- Br/Si(100)-(2×1) with Br-Si-Si-Br dimers, etch step (*Si)2(*SiBr)SiBr + H2O(g) → (*Si)2SiBr(OH) + *SiHBr (H2O breaking the Si-Si dimer bond), 1.18 nm² surface cell: HSE06-D3(BJ)//r²SCAN+rVV10 with a ωB97M-V cluster correction (remark: not checked against measurements) adsorption energy of the pre-reaction complex (negative if exothermic) -0.15 eV, reaction energy ΔEr (product relative to isolated reactants) 0.06 eV